1. K2UTiSe4 in P2/m: HSE06 calculated band-gap energy 1.15 eV
2. Cs2CeS2Br2 in I4/mmm: r²SCAN+rVV10 EFG tensor eigenvalue Vzz for Cs -1.59 ×10²¹ V/m², η of the EFG at Cs 0.00, Cs NQCC (absolute value) 0.132 MHz, highest zero-field quadrupole resonance frequency of the Cs nuclei 0.028 MHz, EFG tensor eigenvalue Vzz for S -0.61 ×10²¹ V/m², η of the EFG at S 0.38
3. K2BaYF8 in I-4m2: r²SCAN intraband plasma frequency 0.30 eV, vF,rms 0.35 ×10⁵ m/s, bulk resistivity × electron mean free path 204 ×10⁻¹⁶ Ω m², lowest free-carrier plasma energy 0.29 eV, largest principal plasma frequency 0.33 eV, best-axis ρλ 196 ×10⁻¹⁶ Ω m²
4. La2MnPd3Ge4 in P-4m2: r²SCAN number of electrons in occupied 4d states per Pd atom 9.2, mean energy of the filled palladium 4d states measured from the Fermi level -3.62 eV, number of electrons in occupied 4s states per Ge atom 1.4, mean energy of the filled germanium 4s states measured from the Fermi level -8.69 eV, number of electrons in occupied 4p states per Ge atom 2.9, mean energy of the filled germanium 4p states measured from the Fermi level -2.94 eV
5. AgSn2Se3S in R-3m, Sn-119 Mossbauer data: r²SCAN+rVV10 mean isomer shift δ with respect to CaSnO3 or SnO2 2.12 mm/s
6. ZrPdZn2 in Pmmn: r²SCAN CIE L* 77, a* 0.00, CIE 1976 b* coordinate 3, C*ab 3
7. Ba2YPuO6 in C2/m: r²SCAN energy separation to the next valence band of the same spin 0.04 eV
8. LaCrGeO5 in Pbam: r²SCAN+U mean atoms-in-molecules (AIM) charge on La 2.21 e, mean atoms-in-molecules (AIM) charge on Cr 1.87 e, mean atoms-in-molecules (AIM) charge on Ge 2.48 e, mean atoms-in-molecules (AIM) charge on O -1.31 e